Calculated properties

A free-standing (001) slab, 2.12 nm thick, of Os2Al3 [I4/mmm] (atomic layers: 15, termination: Al on Os (both surfaces), as-cut outer layer spacing: 1.26 Å) was studied in DFT (r2SCAN) (remark: not checked against measurements), where its excess energy over the bulk crystal (0 K) equals 0.126 eV/atom and its excess energy per nominal surface area (0 K) equals 1.57 J/m². A freestanding nanowire (growth direction [10-10], diameter 0.44 nm) of Ta2N [P-3m1] (Ta4N2 per period, 6 atoms in total) was studied in RPBE on rescaled r²SCAN geometries (remark: not checked against measurements), where its excess energy over the bulk crystal (0 K) equals 2.083 eV/atom and its excess energy per nominal surface area (0 K) equals 2.68 J/m².